Relaxed structures from a DFT study of SF6 adsorbed on bare monoclinic HfO2(001)

They can include metastable forms and reference structures, such as a clean host or a free molecule. Learned potentials proposed many of the starting structures, and made any amorphous part.

A slab (F6Hf32O64S), relaxed in r2SCAN+rVV10 with the first 24 atoms held:
103
Lattice="10.179 0 0 0 10.3684 0 0 0 31" pbc="T T F"
O 4.043 3.686 5
O 9.132 3.686 5
O 4.043 8.87 5
O 9.132 8.87 5
O 1.29 1.035 5.263
O 6.38 1.035 5.263
O 1.29 6.219 5.263
O 6.38 6.219 5.263
Hf 2.806 4.949 5.895
Hf 7.896 4.949 5.895
Hf 2.806 10.133 5.895
Hf 7.896 10.133 5.895
Hf 0.106 2.399 6.099
Hf 5.196 2.399 6.099
Hf 0.106 7.583 6.099
Hf 5.196 7.583 6.099
O 1.55 3.67 6.667
O 6.64 3.67 6.667
O 1.55 8.854 6.667
O 6.64 8.854 6.667
O 3.633 1.3 6.998
O 8.723 1.3 6.998
O 3.633 6.484 6.998
O 8.723 6.484 6.998
O 3.926 3.966 7.593
O 9.013 3.967 7.598
O 3.924 9.151 7.595
O 9.014 9.15 7.595
O 0.875 1.599 7.985
O 5.965 1.599 7.983
O 0.874 6.784 7.985
O 5.965 6.782 7.985
Hf 2.462 2.817 8.471
Hf 7.55 2.816 8.473
Hf 2.462 8.001 8.472
Hf 7.551 8.001 8.474
Hf 4.744 0.24 8.816
Hf 9.834 0.238 8.816
Hf 4.745 5.422 8.817
Hf 9.834 5.425 8.819
O 1.23 4.18 9.289
O 6.316 4.174 9.298
O 1.228 9.361 9.294
O 6.315 9.361 9.293
O 3.198 1.324 9.724
O 8.289 1.323 9.722
O 3.2 6.508 9.725
O 8.286 6.507 9.728
O 3.59 3.866 10.207
O 8.674 3.865 10.219
O 3.584 9.048 10.211
O 8.673 9.046 10.21
O 0.464 1.008 10.648
O 5.559 1.017 10.641
O 0.467 6.197 10.647
O 5.556 6.196 10.648
Hf 2.042 4.95 11.115
Hf 7.13 4.95 11.125
Hf 2.039 10.133 11.12
Hf 7.131 10.138 11.116
Hf 4.327 2.378 11.465
Hf 9.414 2.373 11.466
Hf 4.321 7.559 11.465
Hf 9.408 7.554 11.471
O 0.829 3.581 11.937
O 5.919 3.589 11.964
O 0.814 8.777 11.954
O 5.899 8.786 11.952
O 2.86 1.227 12.34
O 7.946 1.228 12.34
O 2.852 6.413 12.344
O 7.95 6.397 12.352
O 3.162 3.892 12.916
O 3.147 9.076 12.934
O 8.236 9.075 12.921
O 8.246 3.889 12.962
O 0.136 1.534 13.281
O 5.234 1.525 13.272
O 0.135 6.709 13.28
O 5.229 6.709 13.276
Hf 1.6 2.796 13.822
Hf 1.585 7.974 13.836
Hf 6.664 7.997 13.836
Hf 6.677 2.791 13.851
Hf 3.971 0.246 14.037
Hf 9.067 0.23 14.031
Hf 3.965 5.429 14.037
Hf 9.054 5.433 14.066
O 0.466 4.189 14.648
O 5.459 4.144 14.677
O 0.405 9.338 14.678
O 5.476 9.348 14.685
O 7.803 1.446 14.937
O 2.744 1.509 14.94
O 2.74 6.696 14.944
O 7.843 6.761 14.934
F 8.087 4.111 15.907
F 9.305 3.014 17.433
F 9.3 5.225 17.425
S 8.2 4.112 17.547
F 7.101 3.005 17.583
F 7.096 5.212 17.589
F 8.316 4.115 19.102

A slab (F6Hf32O64S), relaxed in r2SCAN+rVV10 with the first 24 atoms held:
103
Lattice="10.179 0 0 0 10.3684 0 0 0 31" pbc="T T F"
O 4.043 3.686 5
O 9.132 3.686 5
O 4.043 8.87 5
O 9.132 8.87 5
O 1.29 1.035 5.263
O 6.38 1.035 5.263
O 1.29 6.219 5.263
O 6.38 6.219 5.263
Hf 2.806 4.949 5.895
Hf 7.896 4.949 5.895
Hf 2.806 10.133 5.895
Hf 7.896 10.133 5.895
Hf 0.106 2.399 6.099
Hf 5.196 2.399 6.099
Hf 0.106 7.583 6.099
Hf 5.196 7.583 6.099
O 1.55 3.67 6.667
O 6.64 3.67 6.667
O 1.55 8.854 6.667
O 6.64 8.854 6.667
O 3.633 1.3 6.998
O 8.723 1.3 6.998
O 3.633 6.484 6.998
O 8.723 6.484 6.998
O 3.924 3.967 7.595
O 9.014 3.966 7.595
O 3.926 9.151 7.593
O 9.013 9.151 7.598
O 0.874 1.6 7.985
O 5.965 1.598 7.985
O 0.875 6.784 7.985
O 5.965 6.783 7.983
Hf 2.461 2.817 8.472
Hf 7.551 2.817 8.473
Hf 2.462 8.001 8.471
Hf 7.549 8.001 8.474
Hf 4.745 0.238 8.817
Hf 9.834 0.241 8.819
Hf 4.744 5.425 8.816
Hf 9.834 5.422 8.816
O 1.228 4.177 9.294
O 6.315 4.177 9.293
O 1.23 9.365 9.29
O 6.315 9.359 9.298
O 3.2 1.324 9.725
O 8.286 1.323 9.728
O 3.198 6.508 9.724
O 8.288 6.507 9.722
O 3.584 3.865 10.211
O 8.674 3.862 10.21
O 8.674 9.05 10.219
O 3.59 9.051 10.207
O 0.467 1.013 10.647
O 5.556 1.012 10.648
O 0.464 6.192 10.647
O 5.559 6.202 10.641
Hf 2.04 4.95 11.12
Hf 7.132 4.954 11.117
Hf 2.043 10.135 11.116
Hf 7.13 10.135 11.125
Hf 4.321 2.375 11.465
Hf 9.409 2.37 11.471
Hf 4.327 7.563 11.465
Hf 9.414 7.558 11.467
O 0.829 8.766 11.937
O 0.814 3.594 11.954
O 5.899 3.602 11.951
O 5.919 8.774 11.964
O 2.852 1.23 12.344
O 2.86 6.412 12.34
O 7.946 6.413 12.34
O 7.95 1.214 12.352
O 3.147 3.893 12.934
O 8.236 3.892 12.921
O 3.162 9.077 12.916
O 8.247 9.074 12.963
O 0.135 1.526 13.28
O 5.229 1.526 13.277
O 0.136 6.719 13.281
O 5.235 6.711 13.273
Hf 1.585 2.791 13.836
Hf 6.664 2.813 13.836
Hf 1.6 7.981 13.822
Hf 6.677 7.977 13.852
Hf 3.965 0.246 14.037
Hf 3.972 5.431 14.038
Hf 9.067 5.415 14.031
Hf 9.055 0.25 14.066
O 0.466 9.374 14.648
O 0.405 4.155 14.678
O 5.476 4.164 14.685
O 5.458 9.33 14.678
O 2.739 1.513 14.944
O 7.843 1.578 14.934
O 7.803 6.631 14.937
O 2.744 6.694 14.94
F 8.084 9.295 15.905
F 9.298 0.055 17.412
F 9.304 8.213 17.439
S 8.199 9.311 17.545
F 7.094 0.043 17.578
F 7.099 8.204 17.592
F 8.316 9.329 19.1

A slab (F6Hf32O64S), relaxed in r2SCAN+rVV10 with the first 24 atoms held:
103
Lattice="10.179 0 0 0 10.3684 0 0 0 31" pbc="T T F"
O 4.043 3.686 5
O 9.132 3.686 5
O 4.043 8.87 5
O 9.132 8.87 5
O 1.29 1.035 5.263
O 6.38 1.035 5.263
O 1.29 6.219 5.263
O 6.38 6.219 5.263
Hf 2.806 4.949 5.895
Hf 7.896 4.949 5.895
Hf 2.806 10.133 5.895
Hf 7.896 10.133 5.895
Hf 0.106 2.399 6.099
Hf 5.196 2.399 6.099
Hf 0.106 7.583 6.099
Hf 5.196 7.583 6.099
O 1.55 3.67 6.667
O 6.64 3.67 6.667
O 1.55 8.854 6.667
O 6.64 8.854 6.667
O 3.633 1.3 6.998
O 8.723 1.3 6.998
O 3.633 6.484 6.998
O 8.723 6.484 6.998
O 3.924 3.967 7.595
O 9.014 3.966 7.595
O 3.926 9.151 7.593
O 9.013 9.151 7.598
O 0.874 1.6 7.985
O 5.965 1.598 7.985
O 0.875 6.784 7.985
O 5.965 6.783 7.983
Hf 2.462 2.817 8.472
Hf 7.551 2.817 8.473
Hf 2.462 8.001 8.471
Hf 7.549 8.001 8.473
Hf 4.745 0.238 8.817
Hf 9.834 0.241 8.818
Hf 4.744 5.425 8.816
Hf 9.835 5.422 8.816
O 1.228 4.177 9.294
O 6.315 4.177 9.293
O 1.23 9.365 9.29
O 6.316 9.359 9.298
O 3.2 1.324 9.725
O 8.286 1.323 9.728
O 3.198 6.508 9.724
O 8.289 6.507 9.722
O 3.584 3.865 10.211
O 8.674 3.862 10.21
O 8.674 9.05 10.219
O 3.59 9.051 10.207
O 0.467 1.013 10.646
O 5.557 1.013 10.648
O 0.464 6.193 10.647
O 5.559 6.202 10.641
Hf 2.04 4.95 11.12
Hf 7.132 4.954 11.116
Hf 2.043 10.135 11.116
Hf 7.13 10.135 11.125
Hf 4.322 2.375 11.465
Hf 9.409 2.37 11.471
Hf 4.328 7.563 11.465
Hf 9.414 7.558 11.467
O 0.829 8.766 11.937
O 0.814 3.594 11.954
O 5.899 3.602 11.951
O 5.919 8.774 11.965
O 2.853 1.23 12.344
O 2.86 6.412 12.34
O 7.947 6.413 12.34
O 7.95 1.214 12.352
O 3.148 3.893 12.934
O 8.237 3.892 12.921
O 3.162 9.077 12.916
O 8.247 9.074 12.963
O 0.136 1.526 13.28
O 5.23 1.526 13.276
O 0.136 6.719 13.281
O 5.235 6.711 13.273
Hf 1.586 2.791 13.836
Hf 6.665 2.813 13.836
Hf 1.6 7.981 13.822
Hf 6.678 7.977 13.853
Hf 3.965 0.246 14.037
Hf 3.972 5.431 14.037
Hf 9.067 5.415 14.031
Hf 9.055 0.25 14.066
O 0.466 9.374 14.649
O 0.405 4.155 14.678
O 5.476 4.164 14.685
O 5.458 9.33 14.678
O 2.74 1.514 14.944
O 7.844 1.578 14.934
O 7.803 6.63 14.937
O 2.745 6.694 14.94
F 8.085 9.294 15.903
F 9.275 0.064 17.422
F 9.282 8.222 17.461
S 8.174 9.32 17.545
F 7.068 0.051 17.555
F 7.076 8.212 17.581
F 8.268 9.346 19.102
